formula  case  theory  remark  result
YNi₃ contact to Si(001)  -  r2SCAN with HSE06 band edges  this method failed its lab check  Ec − EF at the interface 0.32 eV; EF − Ev at the interface 0.80 eV
Ge in place of Si at the interface of TiSi(101) on Si(001)  1.69×10¹⁴ per cm²  r²SCAN  an idealized interface; this method failed its lab check  electron Schottky barrier height 0.43 eV; Schottky barrier height for holes 0.35 eV
film of Ni₂Si(100) on AlAs(100)  -  r2SCAN+rVV10 with HSE06 band edges  this method failed a lab check: a barrier's change between two metals on one substrate  Ec − EF at the interface 1.07 eV; EF − Ev at the interface 0.91 eV
Ru contact to 3C-SiC(110)  -  r2SCAN with HSE06 band edges  this method failed its lab check  Ec − EF at the interface 0.29 eV; EF − Ev at the interface 1.93 eV